First-principles data

Calculations on Co$_2$Ni$_3$Pt$_5$Cu$_6$ in P1 (ordered P1 structure with 47% unlike-atom pairs) with r²SCAN yield a calculated bandgap of 0.00 eV.